Simulation summary

tetragonal CrTi8 (I4/mmm, #139) by PET-OMat-S (machine-learned potential) (remark: without LO-TO splitting) -> highest-frequency Γ mode without LO–TO splitting 240 cm-1
tetragonal Cu2I4Mg (I-42m, #121) by GFN1-xTB (tight binding) (remark: without LO-TO splitting) -> highest-frequency Γ mode without LO–TO splitting 250 cm-1
SrMg2Pt (Cmcm) by PET-OMat-S (machine-learned potential) (remark: without LO-TO splitting) -> highest-frequency Γ mode without LO–TO splitting 259 cm-1
orthorhombic AsKTe3 (Immm, #71) by MACE-MPA-0 (machine-learned potential) (remark: doubtful: it relaxed to a cell whose proportions differ from the given one's by over 8%; without LO-TO splitting) -> highest-frequency Γ mode without LO–TO splitting 172 cm-1
trigonal Al4Fe3Mn2 (P-3m1, #164) by MACE-MPA-0 (machine-learned potential) (remark: without LO-TO splitting) -> highest-frequency Γ mode without LO–TO splitting 318 cm-1
monoclinic HfS4Se (P2/m, #10) by PET-OMAD-S+D3(BJ) (machine-learned potential) (remark: without LO-TO splitting) -> highest-frequency Γ mode without LO–TO splitting 335 cm-1
orthorhombic CuPPdSSe (Cmc2_1, #36) by SevenNet-0 (machine-learned potential) (remark: doubtful: it relaxed to a cell whose proportions differ from the given one's by over 8%; without LO-TO splitting) -> highest-frequency Γ mode without LO–TO splitting 437 cm-1
C2F6Hg2O6S2 (P-1), at 3 GPa by HSE06+D3(BJ) (remark: without LO-TO splitting) -> highest-frequency Γ mode without LO–TO splitting 1309 cm-1
tetragonal Au4NbZn3 (P4/mmm, #123) by HISS (remark: without LO-TO splitting) -> highest-frequency Γ mode without LO–TO splitting 192 cm-1
rhombohedral BiCl6InK2 (R3, #146) by MACE-MPA-0 (machine-learned potential) (remark: without LO-TO splitting) -> highest-frequency Γ mode without LO–TO splitting 236 cm-1
monoclinic Co3Fe2Mn4 (C2/m, #12) by SevenNet-0 (machine-learned potential) (remark: without LO-TO splitting) -> highest-frequency Γ mode without LO–TO splitting 266 cm-1
cubic InRhRuTi (F-43m, #216) by DFT (PBEsol) (remark: without LO-TO splitting) -> highest-frequency Γ mode without LO–TO splitting 215 cm-1
Cr5Cu (P4/mmm) by DFT (PBEsol) (remark: without LO-TO splitting) -> highest-frequency Γ mode without LO–TO splitting 339 cm-1
trigonal AsCaCu2Sb (P3m1, #156) by r2SCAN meta-GGA (remark: without LO-TO splitting) -> highest-frequency Γ mode without LO–TO splitting 253 cm-1
orthorhombic MnV11 (Immm, #71) by PET-OMat-S (machine-learned potential) (remark: without LO-TO splitting) -> highest-frequency Γ mode without LO–TO splitting 279 cm-1
C22H15F2O6P (P1) by rVV10 (remark: without LO-TO splitting) -> highest-frequency Γ mode without LO–TO splitting 3149 cm-1
cubic GaI6W (F-43m, #216) by PET-MAD-S 1.6 (machine-learned potential) (remark: without LO-TO splitting) -> highest-frequency Γ mode without LO–TO splitting 172 cm-1
Co5Al4Si (P4/mmm) by r2SCAN meta-GGA (remark: without LO-TO splitting) -> highest-frequency Γ mode without LO–TO splitting 420 cm-1
Ca2HgO3 (Immm) by BLYP (remark: without LO-TO splitting) -> highest-frequency Γ mode without LO–TO splitting 362 cm-1
hexagonal CGaOY (P6_3mc, #186) by DFT (PBEsol) (remark: without LO-TO splitting) -> highest-frequency Γ mode without LO–TO splitting 641 cm-1
Ag8In3Sn (R3m) by DFT (PBEsol) (remark: without LO-TO splitting) -> highest-frequency Γ mode without LO–TO splitting 248 cm-1
monoclinic CaO8P4Sr (Cm, #8) by MACE-MPA-0+D3(BJ) (machine-learned potential) (remark: without LO-TO splitting) -> highest-frequency Γ mode without LO–TO splitting 928 cm-1
orthorhombic HfNiSi3 (Cmmm, #65) by HSE06 hybrid DFT (remark: without LO-TO splitting) -> highest-frequency Γ mode without LO–TO splitting 520 cm-1
tetragonal Ag2CuO4Si (I-4, #82) by SevenNet-0 (machine-learned potential) (remark: without LO-TO splitting) -> highest-frequency Γ mode without LO–TO splitting 790 cm-1